Calculated properties

When ordered Cd₀.₇₅Zn₀.₂₅O in #215 is calculated with r2SCAN, the vibrational free energy (50 K) is 49 meV/atom, the vibrational free energy (100 K) is 46 meV/atom, the vibrational free energy (200 K) is 30 meV/atom, the vibrational free energy (298 K) is 6 meV/atom, the vibrational free energy (600 K) is -108 meV/atom and the vibrational free energy (1000 K) is -316 meV/atom.
When Ca₄Ti₄O₁₁ in #1 is calculated with r2SCAN+U, the vibrational free energy (50 K) is 62 meV/atom, the vibrational free energy (100 K) is 61 meV/atom, the vibrational free energy (200 K) is 53 meV/atom, the vibrational free energy (298 K) is 36 meV/atom, the vibrational free energy (600 K) is -50 meV/atom and the vibrational free energy (1000 K) is -221 meV/atom.
We ran r2SCAN on ordered Hf₀.₈Ti₀.₂C in #87 and found that its vibrational free energy (50 K) is 69 meV/atom, its vibrational free energy (100 K) is 68 meV/atom, its vibrational free energy (200 K) is 59 meV/atom, its vibrational free energy (298 K) is 44 meV/atom, its vibrational free energy (600 K) is -40 meV/atom and its vibrational free energy (1000 K) is -206 meV/atom.
When SrMgNiF6 in P-31c is calculated with r2SCAN+U, the vibrational free energy (50 K) is 50 meV/atom, the vibrational free energy (100 K) is 48 meV/atom, the vibrational free energy (200 K) is 36 meV/atom, the vibrational free energy (298 K) is 16 meV/atom, the vibrational free energy (600 K) is -87 meV/atom and the vibrational free energy (1000 K) is -280 meV/atom.
When C4H8MnN2O6 in C2/c is calculated with r2SCAN+U+rVV10, the vibrational free energy (50 K) is 188 meV/atom, the vibrational free energy (100 K) is 187 meV/atom, the vibrational free energy (200 K) is 179 meV/atom, the vibrational free energy (298 K) is 166 meV/atom, the vibrational free energy (600 K) is 104 meV/atom and the vibrational free energy (1000 K) is -18 meV/atom.
We ran r2SCAN on langasite-type Ba₃Ga₃NbSi₂O₁₄ and found that its vibrational free energy (50 K) is 71 meV/atom, its vibrational free energy (100 K) is 69 meV/atom, its vibrational free energy (200 K) is 59 meV/atom, its vibrational free energy (298 K) is 41 meV/atom, its vibrational free energy (600 K) is -48 meV/atom and its vibrational free energy (1000 K) is -221 meV/atom.
When Ti2Pt2InBi in I-42d is calculated with r2SCAN, the vibrational free energy (50 K) is 28 meV/atom, the vibrational free energy (100 K) is 24 meV/atom, the vibrational free energy (200 K) is 3 meV/atom, the vibrational free energy (298 K) is -29 meV/atom, the vibrational free energy (600 K) is -170 meV/atom and the vibrational free energy (1000 K) is -417 meV/atom.
We ran r2SCAN+rVV10 on AgScTe₂ in #164 and found that its vibrational free energy (50 K) is 19 meV/atom, its vibrational free energy (100 K) is 11 meV/atom, its vibrational free energy (200 K) is -18 meV/atom, its vibrational free energy (298 K) is -59 meV/atom, its vibrational free energy (600 K) is -228 meV/atom and its vibrational free energy (1000 K) is -513 meV/atom.
We ran r2SCAN+rVV10 on CsGa₃S₅ in #14 and found that its vibrational free energy (50 K) is 38 meV/atom, its vibrational free energy (100 K) is 33 meV/atom, its vibrational free energy (200 K) is 14 meV/atom, its vibrational free energy (298 K) is -15 meV/atom, its vibrational free energy (600 K) is -144 meV/atom and its vibrational free energy (1000 K) is -375 meV/atom.
When MnTiGeO₆ in #102 is calculated with r2SCAN+U, the vibrational free energy (50 K) is 79 meV/atom, the vibrational free energy (100 K) is 78 meV/atom, the vibrational free energy (200 K) is 73 meV/atom, the vibrational free energy (298 K) is 62 meV/atom, the vibrational free energy (600 K) is -7 meV/atom and the vibrational free energy (1000 K) is -152 meV/atom.
We ran r2SCAN+U+rVV10 on Cs3MnI5 in I4/mcm and found that its vibrational free energy (50 K) is 9 meV/atom, its vibrational free energy (100 K) is -4 meV/atom, its vibrational free energy (200 K) is -47 meV/atom, its vibrational free energy (298 K) is -101 meV/atom, its vibrational free energy (600 K) is -313 meV/atom and its vibrational free energy (1000 K) is -654 meV/atom.
We ran r2SCAN on CsAgF₃ in #140 and found that its vibrational free energy (50 K) is 32 meV/atom, its vibrational free energy (100 K) is 27 meV/atom, its vibrational free energy (200 K) is 6 meV/atom, its vibrational free energy (298 K) is -26 meV/atom, its vibrational free energy (600 K) is -165 meV/atom and its vibrational free energy (1000 K) is -409 meV/atom.
When CuInZrSe₃ in #63 is calculated with r2SCAN, the vibrational free energy (50 K) is 21 meV/atom, the vibrational free energy (100 K) is 14 meV/atom, the vibrational free energy (200 K) is -14 meV/atom, the vibrational free energy (298 K) is -53 meV/atom, the vibrational free energy (600 K) is -218 meV/atom and the vibrational free energy (1000 K) is -495 meV/atom.
We ran r2SCAN on ordered Mg₀.₇₅Cd₀.₂₅O in #31 and found that its vibrational free energy (50 K) is 68 meV/atom, its vibrational free energy (100 K) is 67 meV/atom, its vibrational free energy (200 K) is 59 meV/atom, its vibrational free energy (298 K) is 44 meV/atom, its vibrational free energy (600 K) is -38 meV/atom and its vibrational free energy (1000 K) is -201 meV/atom.
We ran r2SCAN+U on Sr4MoO6 in C2/c and found that its vibrational free energy (50 K) is 50 meV/atom, its vibrational free energy (100 K) is 48 meV/atom, its vibrational free energy (200 K) is 35 meV/atom, its vibrational free energy (298 K) is 14 meV/atom, its vibrational free energy (600 K) is -91 meV/atom and its vibrational free energy (1000 K) is -287 meV/atom.
We ran r2SCAN on AgGeF₆ in #2 and found that its vibrational free energy (50 K) is 55 meV/atom, its vibrational free energy (100 K) is 52 meV/atom, its vibrational free energy (200 K) is 39 meV/atom, its vibrational free energy (298 K) is 18 meV/atom, its vibrational free energy (600 K) is -85 meV/atom and its vibrational free energy (1000 K) is -278 meV/atom.
When CaGeSiO5 in C2/c is calculated with r2SCAN, the vibrational free energy (50 K) is 85 meV/atom, the vibrational free energy (100 K) is 84 meV/atom, the vibrational free energy (200 K) is 78 meV/atom, the vibrational free energy (298 K) is 66 meV/atom, the vibrational free energy (600 K) is -4 meV/atom and the vibrational free energy (1000 K) is -149 meV/atom.
When Sc3Hf5N8 in R-3m is calculated with r2SCAN, the vibrational free energy (50 K) is 64 meV/atom, the vibrational free energy (100 K) is 63 meV/atom, the vibrational free energy (200 K) is 54 meV/atom, the vibrational free energy (298 K) is 38 meV/atom, the vibrational free energy (600 K) is -48 meV/atom and the vibrational free energy (1000 K) is -217 meV/atom.
We ran r2SCAN on TiPN₃ in #38 and found that its vibrational free energy (50 K) is 97 meV/atom, its vibrational free energy (100 K) is 97 meV/atom, its vibrational free energy (200 K) is 92 meV/atom, its vibrational free energy (298 K) is 82 meV/atom, its vibrational free energy (600 K) is 21 meV/atom and its vibrational free energy (1000 K) is -111 meV/atom.
When CaSnS₂ in #11 is calculated with r2SCAN+rVV10, the vibrational free energy (50 K) is 30 meV/atom, the vibrational free energy (100 K) is 26 meV/atom, the vibrational free energy (200 K) is 7 meV/atom, the vibrational free energy (298 K) is -24 meV/atom, the vibrational free energy (600 K) is -160 meV/atom and the vibrational free energy (1000 K) is -400 meV/atom.
When SrLaFeSnO6 in Pc is calculated with r2SCAN+U, the vibrational free energy (50 K) is 57 meV/atom, the vibrational free energy (100 K) is 55 meV/atom, the vibrational free energy (200 K) is 45 meV/atom, the vibrational free energy (298 K) is 26 meV/atom, the vibrational free energy (600 K) is -70 meV/atom and the vibrational free energy (1000 K) is -253 meV/atom.
When CsLuW₂O₈ in #13 is calculated with r2SCAN, the vibrational free energy (50 K) is 66 meV/atom, the vibrational free energy (100 K) is 63 meV/atom, the vibrational free energy (200 K) is 50 meV/atom, the vibrational free energy (298 K) is 30 meV/atom, the vibrational free energy (600 K) is -69 meV/atom and the vibrational free energy (1000 K) is -255 meV/atom.
We ran r2SCAN on Ba₃NdRu₂O₉ in #176 and found that its vibrational free energy (50 K) is 53 meV/atom, its vibrational free energy (100 K) is 50 meV/atom, its vibrational free energy (200 K) is 36 meV/atom, its vibrational free energy (298 K) is 13 meV/atom, its vibrational free energy (600 K) is -95 meV/atom and its vibrational free energy (1000 K) is -295 meV/atom.
We ran r2SCAN on Ni₂ZnGe in #225 and found that its vibrational free energy (50 K) is 28 meV/atom, its vibrational free energy (100 K) is 24 meV/atom, its vibrational free energy (200 K) is 3 meV/atom, its vibrational free energy (298 K) is -28 meV/atom, its vibrational free energy (600 K) is -168 meV/atom and its vibrational free energy (1000 K) is -413 meV/atom.